At the r²SCAN+rVV10 level, Sr3Ga2O6 (P21) shows an incompressibility of 74 GPa.
At the r2SCAN level, the (10-14) surface of YZnPO (R-3m) shows an E_surf of 0.68 J/m².
At the r2SCAN level, a dilute Cl solute in Ga2Hf5N3 (R-3m) shows a N-site substitutional solution enthalpy of Cl of 1.40 eV, an enthalpy of solution of Cl substituting for N at the solubility limit of 3.96 eV and a volume change per Cl atom substituting for N of 11.3 Å3.
At the r2SCAN level, ZnBe2Te3 (Cc) shows an incompressibility of 56 GPa.